Calculations on amorphous Si64Al36 oxynitride with 55% N with r2SCAN+rVV10 (remark: a learned potential made the glass) yield a volumetric mass density of 2.966 g/cm^3, a modulus of elasticity of 182 GPa, an average cation coordination of 4.10, a bond length (mean) of 1.756 angstrom and a formation energy relative to the pure elements of -1.94 eV/atom. Calculations on silicon-boron-hydrogen glass (46 at.% Si, 33 at.% B and 21 at.% H, mass density 2.183 g cm⁻³) with r2SCAN+rVV10 (remark: a learned potential made the glass) yield a modulus of elasticity of 118 GPa, a mean coordination number of 4.80, a bond length (mean) of 2.064 angstrom, a formation energy relative to the pure elements of 0.168 eV/atom and a pressure of 2.2 GPa. With r2SCAN with HSE06's shift, we obtain for La0.9Ti0.1O1.55 glass (remark: a learned potential made the glass) a calculated band gap energy by the Tauc method of 4.74 eV and a refractive index at a wavelength of 633 nm of 2.076. With r2SCAN with HSE06's shift, we obtain for Se0.67As0.28Ge0.05 glass (remark: a learned potential made the glass) a refractive index at a wavelength of 1550 nm of 2.738. Calculations on glassy Fe0.59Zr0.19Ni0.14Ga0.08 with r2SCAN (remark: a learned potential made the glass) yield a volumetric mass density of 7.620 g/cm^3, a mean coordination number of 12.5, a bond length (mean) of 2.702 angstrom and a formation energy relative to the pure elements of -0.0411 eV/atom. Calculations on Si0.36Al0.35Hf0.29O1.82 glass with r2SCAN+rVV10 (remark: a learned potential made the glass) yield a volumetric mass density of 4.744 g/cm^3, a modulus of elasticity of 112 GPa, an average cation coordination of 4.84, a bond length (mean) of 1.868 angstrom and a formation energy relative to the pure elements of -3.23 eV/atom. With r2SCAN with HSE06's shift, we obtain for Zr0.36La0.26Nb0.23Y0.15O1.91 glass (remark: a learned potential made the glass) a calculated band gap energy by the Tauc method of 4.52 eV and a refractive index at a wavelength of 633 nm of 2.148. With r2SCAN, we obtain for silicon tantalum yttrium oxynitride glass (Ta/(Si+Ta+Y) = 0.28, Y/(Si+Ta+Y) = 0.14, N/(N+O) = 0.36) (remark: a learned potential made the glass) an energy of formation (E_form) of -2.272 eV/atom. Calculations on Hf0.51Al0.23Si0.21Ta0.05O1.91 glass with r2SCAN with HSE06's shift (remark: a learned potential made the glass) yield a calculated band gap energy by the Tauc method of 5.51 eV and a refractive index at a wavelength of 633 nm of 1.878. With r2SCAN, we obtain for Zr0.4Si0.3Y0.3O1.85 glass (remark: a learned potential made the glass) a DC dielectric constant of 14.8. With r2SCAN with HSE06's shift, we obtain for La0.53Si0.3Ta0.17O1.82 glass (remark: a learned potential made the glass) a calculated band gap energy by the Tauc method of 5.43 eV and a refractive index at a wavelength of 633 nm of 1.920. With r2SCAN, we obtain for Se0.41Si0.33Ge0.26 glass (remark: a learned potential made the glass) a DC dielectric constant of 11.6. With r2SCAN+rVV10, we obtain for amorphous Al59Si41 oxide (remark: a learned potential made the glass) a volumetric mass density of 2.709 g/cm^3, a modulus of elasticity of 103 GPa, an average cation coordination of 4.26, a bond length (mean) of 1.732 angstrom and a formation energy relative to the pure elements of -3.07 eV/atom. Calculations on Ta0.52Al0.29Pb0.19O1.93 glass with r2SCAN+rVV10 (remark: a learned potential made the glass) yield a volumetric mass density of 6.885 g/cm^3, a modulus of elasticity of 73.0 GPa, an average cation coordination of 5.32, a bond length (mean) of 2.047 angstrom and a formation energy relative to the pure elements of -2.86 eV/atom. With a learned potential, we obtain for Se0.645As0.24Ge0.115 glass a volumetric mass density of 4.100 g/cm^3, a total atom concentration of 31.95 atoms/nm³ and a mean coordination number of 2.477. With r2SCAN with HSE06's shift, we obtain for amorphous Ge37Ga20S30Te13 (remark: a learned potential made the glass; this method failed a lab check: Tauc gap, between like materials) a calculated band gap energy by the Tauc method of 0.865 eV. Calculations on a-Mg₀.₅₄Si₀.₃₇Sc₀.₀₉O₁.₄₁₅ with a learned potential yield a volumetric mass density of 2.841 g/cm^3, a total atom concentration of 82.29 atoms/nm³ and a mean coordination of the cations of 4.637. With r2SCAN+rVV10, we obtain for Si-N glass (32 at.% N, balance Si, mass density 2.447 g cm⁻³) (remark: a learned potential made the glass) a modulus of elasticity of 149 GPa, a mean coordination number of 3.67, a bond length (mean) of 2.065 angstrom, a formation energy relative to the pure elements of -0.407 eV/atom and a pressure of -4.3 GPa. Calculations on Hf0.71Sr0.24Al0.05O1.73 glass with r2SCAN with HSE06's shift (remark: a learned potential made the glass) yield a calculated band gap energy by the Tauc method of 5.48 eV and a refractive index at a wavelength of 633 nm of 1.969. With r2SCAN, we obtain for amorphous Si25Ag21Se54 (remark: a learned potential made the glass) a DC dielectric constant of 10.5. With r2SCAN, we obtain for amorphous Al80Mg14Zr6 oxide (remark: a learned potential made the glass) a DC dielectric constant of 9.67. With r2SCAN+rVV10, we obtain for B0.45Al0.32Y0.23O1.5 glass (remark: a learned potential made the glass) a volumetric mass density of 3.288 g/cm^3, a modulus of elasticity of 86.8 GPa, an average cation coordination of 4.44, a bond length (mean) of 1.867 angstrom and a formation energy relative to the pure elements of -3.08 eV/atom. With r2SCAN with HSE06's shift, we obtain for Te0.4S0.25Sb0.24Ge0.11 glass (remark: a learned potential made the glass) a refractive index at a wavelength of 1550 nm of 3.632. With r2SCAN with HSE06's shift, we obtain for Al0.67Zr0.27Hf0.06O1.67 glass (remark: a learned potential made the glass) a calculated band gap energy by the Tauc method of 5.56 eV and a refractive index at a wavelength of 633 nm of 1.877.